First-principles data

| formula | space group | case | functional | remark | result |
|---|---|---|---|---|---|
| PtAu3Cu2Al10 | Amm2, No. 38 | - | DFT (PBEsol) | - | D(E) averaged from about 0.4 eV below to about 0.4 eV above E_F 0.322 states/eV per atom |
| KTlGe2H6 | Pm | - | r2SCAN meta-GGA | - | theoretical bandgap energy 2.36 eV |
| Ni2Cu3 | Immm, No. 71 | ε_biax = +2% in the (100) plane | HISS | - | volume 12.3 Å³ per atom |
| Mn2Fe3Sn3 | Pmmm | - | rMS-RPBEl | doubtful: it includes the strain energy of another functional's geometry | E_form 0.06 eV atom⁻¹ |
| Hf4MoN3 | P63/mmc | - | LAK | - | D(E) averaged from about 0.4 eV below to about 0.4 eV above E_F 0.496 states/eV per atom |
| Ni5Ge | C2/m, No. 12 | ε_biax = +2% in the (100) plane, all other strains zero | DFT (PBEsol) | - | total magnetic moment per atom 0.11 Bohr magnetons per atom |
| Sn3P4 | P-43m, No. 215 | - | HSE06 hybrid DFT | - | E_form 0.06 eV atom⁻¹ |
| Fe2Pd5Ni2Si | P4/mmm, No. 123 | - | PET-OMat-S (machine-learned potential) | - | G_VRH 55.80 GPa; Young's modulus (Voigt–Reuss–Hill average) 149.5 GPa; elastic stiffness coefficient c11 223.7 GPa; elastic stiffness coefficient c12 102.2 GPa; elastic stiffness coefficient c13 137.3 GPa; elastic stiffness coefficient c33 194.4 GPa |
| ZrTe2 | P63mc | - | HSE06+D3(BJ) | - | theoretical bandgap energy 0.00 eV |
| LiYbAu2P2 | P-3m1, No. 164 | - | r²SCAN+rVV10 | - | volume 18.0 Å³ per atom |
| In3GaAs3P | Cm, No. 8 | - | PET-MAD-S 1.6+D3(BJ) (machine-learned potential) | - | E_form -0.38 eV atom⁻¹ |
| VCuZn2 | P4/mmm, No. 123 | - | DFT (PBEsol) | not the ground state | D(E) averaged from about 0.2 eV below to about 0.2 eV above E_F 0.814 states/eV per atom; average electron speed at the Fermi level 2.977 10⁵ m/s; spin polarisation of the electronic states near the Fermi level -30.30 %; G_VRH 61.10 GPa; Young's modulus (Voigt–Reuss–Hill average) 158.5 GPa; elastic stiffness coefficient c11 175.5 GPa |
| A15 Nb3Al | - | - | r²SCAN+SOC | - | volume 17.4 Å³ per atom |
| Ga3Al2As5 | I-4m2, No. 119 | ε_biax = +1% in the (001) plane | DFT (PBEsol) | - | total energy per atom referenced to zero strain 1.460 meV atom⁻¹; avg. in-plane stress (+ = tension) 1.074 GPa |
| Ca4CuO5 | I4/m | on the lattice of Ca4AgO5 | SCAN+rVV10 | - | theoretical bandgap energy 0.00 eV |
| BaSn2 | P6/mmm | - | DFT (PBEsol) | - | D(E) averaged from about 0.2 eV below to about 0.2 eV above E_F 0.486 states/eV per atom; elastic stiffness coefficient c11 51.84 GPa; elastic stiffness coefficient c12 54.29 GPa; elastic stiffness coefficient c13 14.07 GPa; elastic stiffness coefficient c33 40.96 GPa; elastic stiffness coefficient c44 20.19 GPa |
| PtRh4 | I4/m, No. 87 | - | SevenNet-0 (machine-learned potential) | - | E_form -0.02 eV atom⁻¹ |
| Nb3Ir2 | P4/mmm, No. 123 | - | LAK | doubtful: it includes the strain energy of another functional's geometry | E_form -0.43 eV atom⁻¹ |
| Pb2SeTe | Fd-3m | - | HSE12 | doubtful: it includes the strain energy of another functional's geometry | energy difference ΔE with respect to the P4/mmm ordered configuration -26.29 meV atom⁻¹ |
| In7P2As3Sb2 | R3m, No. 160 | +1.5% uniaxial deformation along [0001] | r2SCAN meta-GGA | - | total energy per atom referenced to zero strain 1.883 meV atom⁻¹; σ_uniaxial (tensile > 0) 1.375 GPa |
| WRu3 | Imm2, No. 44 | - | mBEEF | - | volume 13.8 Å³ per atom |
| Au3Ge | Imm2, No. 44 | - | r2SCAN meta-GGA | - | E_form 0.09 eV atom⁻¹ |
| Ga5N4P | I-4m2, No. 119 | - | rSCAN | - | D(E) averaged from about 0.2 eV below to about 0.2 eV above E_F 0.035 states/eV per atom |
| α-Sr2VO4 | - | - | PBEsol+SOC | - | D(E) averaged from about 0.2 eV below to about 0.2 eV above E_F 0.323 states/eV per atom; highest spin magnetic moment among all atomic sites 0.770 Bohr magnetons; maximum on-site orbital magnetic moment (absolute value) 0.022 Bohr magnetons |
| C15 Au2Pb | - | ε_biax = -1.5% in the (001) plane, all other strains zero | r2SCAN meta-GGA | without LO-TO splitting | maximum zone-center phonon frequency (no LO-TO splitting) 188 cm⁻¹ |
| Ba3Sc4O9 | R-3, No. 148 | ε_biax = -1% in the (0001) plane | PET-MAD-S 1.6+D3(BJ) (machine-learned potential) | - | total energy per atom referenced to zero strain 2.675 meV atom⁻¹; avg. in-plane stress (+ = tension) -3.077 GPa |
| AgLaPt2Al2 | P-3m1, No. 164 | - | DFT-LDA | - | D(E) averaged from about 0.2 eV below to about 0.2 eV above E_F 0.533 states/eV per atom |
| CsIrF6 | R-3m, No. 166 | +1.5% uniaxial deformation along [0001] | r2SCAN meta-GGA | - | a-axis length 7.970 Å; unit-cell parameter c 8.050 Å; D_calc 4.940 g/cm^3; mean NN distance 2.049 Å; smallest first-neighbour distance of iridium 1.903 Å; first-shell Ir bond distance (max.) 1.903 Å |
| MnSnPAs | I212121, No. 24 | - | HSE06 hybrid DFT | not the ground state; doubtful: the result may owe much to the strain of another method's geometry | D(E) averaged from about 0.2 eV below to about 0.2 eV above E_F 0.252 states/eV per atom; spin polarisation of the electronic states near the Fermi level 3.21 %; highest spin magnetic moment among all atomic sites 4.026 Bohr magnetons |
| MnPd5 | Amm2, No. 38 | -0.75% uniaxial deformation along [100] | MACE-MPA-0 (machine-learned potential) | - | volume 15.5 Å³ per atom |
| IrAuCu4 | Pmmm, No. 47 | - | PET-OMat-S (machine-learned potential) | - | incompressibility 162 GPa |
| NbRu2Ni3Al4 | P4mm, No. 99 | - | r2SCAN meta-GGA | - | D_calc 7.408 g/cm^3; mean NN distance 2.532 Å; a-axis length 2.976 Å; unit-cell parameter c 14.65 Å; average distance from the Nb site to its 14 nearest neighbors 2.833 Å |